compound	symmetry	system	functional	remark	formation energy [eV]
barium yttrium oxide	Fd-3m	neutral Y self-interstitial, vs. pure elements, 28 atoms/cell	GGA-PBEsol	doubtful: the cell, or its vacuum, may be too small for this result	2.5
Ba-Pt-Ga-Sn compound Ba₂Pt₄Ga₃Sn	P-4m2	neutral He interstitial, vs. pure elements, 30 atoms/cell	r2SCAN meta-GGA	-	1.4
CaMgCu2P2	P-3m1	neutral Ca interstitial, 24-atom cell, from the pure elements	GGA-PBEsol	-	2.3
ZrTi₂N₃ (zirconium titanium nitride)	P-3m1	neutral Zr vacancy, vs. pure elements, 48 atoms/cell	GAM	doubtful: it includes the strain energy of another functional's geometry	1.7
ordered Cd₀.₇₅Hg₀.₂₅Se₀.₇₅Te₀.₂₅	P3m1	neutral Cd self-interstitial, vs. pure elements, 32 atoms/cell	SOGGA	doubtful: it includes the strain energy of another functional's geometry	0.5
CsO4Br	I41/amd	neutral Br vacancy, 24-atom cell, from the pure elements	MACE-MPA-0 (machine-learned potential)	-	0.0
Ba₃MgLa₃Se₈ (barium magnesium lanthanum selenide)	R-3m	neutral La-on-Ba antisite defect, vs. pure elements, 30 atoms/cell	AM05	doubtful: it includes the strain energy of another functional's geometry	0.7
Zr₁₀Ga₆N (zirconium gallium nitride)	P-31m	neutral N-on-Ga antisite defect, vs. pure elements, 34 atoms/cell	r2SCAN meta-GGA	-	-0.1
Fe-Co-Ni compound Fe₅Co₂Ni	Pm	neutral Ni vacancy, vs. pure elements, 32 atoms/cell	r2SCAN meta-GGA	-	2.2
In₃Se₂S	C2/m	neutral S-on-Se antisite defect (site 2 of 2), vs. pure elements, 36 atoms/cell	MACE-MPA-0+D3(BJ) (machine-learned potential)	-	-0.2
InGa₂N₂As	P3m1	neutral In-on-As antisite defect, vs. pure elements, 24 atoms/cell	PET-OMat-S (machine-learned potential)	-	1.4
ordered Mg₂Si₀.₂₅Ge₀.₇₅	Pm-3m	neutral Ge self-interstitial, vs. pure elements, 24 atoms/cell	GGA-PBEsol	doubtful	1.4
HfRh₆SiP₃	P-6	neutral Rh vacancy (11-fold site), vs. pure elements, 33 atoms/cell	r2SCAN+SOC	doubtful: it includes the strain energy of another functional's geometry	1.8
Sc2AgGa	Fm-3m	neutral Ga-on-Ag antisite, 32-atom cell, from the pure elements	TM	doubtful: it includes the strain energy of another functional's geometry	-0.7
Ba2Cu3O5	Cmmm	neutral O vacancy (site 3 of 3), 50-atom cell, from the pure elements	MACE-MPA-0 (machine-learned potential)	-	2.5
CaFeTeO₆	P312	neutral H interstitial, vs. pure elements, 27 atoms/cell	LAK	doubtful: it includes the strain energy of another functional's geometry	0.4
ordered Sc₀.₅In₀.₅N	P4mm	neutral In vacancy (site 1 of 3), vs. pure elements, 48 atoms/cell	GGA-PBEsol	doubtful	4.3
AgSn₂GeAs₄	I-42m	neutral Ge-on-Sn antisite defect, vs. pure elements, 32 atoms/cell	SevenNet-0 (machine-learned potential)	-	0.1
Mg-Cu-Zn compound MgCu₃Zn₉	P-1	neutral Zn vacancy (14-fold site), vs. pure elements, 26 atoms/cell	N12	doubtful: it includes the strain energy of another functional's geometry	0.8
Zr₃GeO₈	I-42m	neutral O self-interstitial, vs. pure elements, 24 atoms/cell	DFT-LDA	doubtful: it includes the strain energy of another functional's geometry	1.2
Ca₃Y₃AgS₈ (calcium yttrium silver sulfide)	R-3m	neutral Ag-on-Y antisite defect, vs. pure elements, 30 atoms/cell	HSE06 hybrid DFT	doubtful: it includes the strain energy of another functional's geometry	5.8
Pd-Cu-Sn compound Pd₄Cu₃Sn₂	C2/m	neutral Pd vacancy (next to 4 Cu, 4 Pd and 4 Sn), vs. pure elements, 36 atoms/cell	HSE06 hybrid DFT	doubtful: it includes the strain energy of another functional's geometry	1.5
Pt5SnSb	P4/mmm	neutral Pt vacancy (12-fold site), 28-atom cell, from the pure elements	HSE06 hybrid DFT	doubtful: it includes the strain energy of another functional's geometry	0.4
Sc2Ti2Sn2O	I4/mmm	neutral O vacancy, 35-atom cell, from the pure elements	BEEF-vdW	doubtful: it includes the strain energy of another functional's geometry	5.2
BaTi4S8	R-3m	neutral Ti vacancy (site 1 of 2), 26-atom cell, from the pure elements	r2SCAN meta-GGA	-	5.8
HfTiGe	P31m	neutral Ti vacancy, 27-atom cell, from the pure elements	HSE06 hybrid DFT	doubtful: it includes the strain energy of another functional's geometry	3.0
Ta-W-Mo compound TaW₂Mo	P4mm	neutral Ta-on-W antisite defect (8-fold site), vs. pure elements, 32 atoms/cell	MS0	doubtful: it includes the strain energy of another functional's geometry	-0.3
Ca-Mg-Pd compound CaMg₂Pd₉	P4/mmm	neutral Ca-on-Pd antisite defect (site 2 of 4), vs. pure elements, 24 atoms/cell	vdW-DF-cx	doubtful: it includes the strain energy of another functional's geometry	-0.8
Ir-Cu-Al compound IrCu₂Al₃	P4/mmm	neutral Al-on-Ir antisite defect, vs. pure elements, 24 atoms/cell	PET-OMat-S (machine-learned potential)	-	2.5
Zr-Co-Pt compound ZrCoPt₂	P4/mmm	neutral Co vacancy, vs. pure elements, 32 atoms/cell	r2SCAN+rVV10	-	1.0
YMnGeO₅	P-1	neutral Y vacancy, vs. pure elements, 32 atoms/cell	HSE06 hybrid DFT	doubtful: it includes the strain energy of another functional's geometry	12.0
Sr₂YAsO₆	R-3	neutral Li interstitial, vs. pure elements, 30 atoms/cell	r2SCAN meta-GGA	-	2.3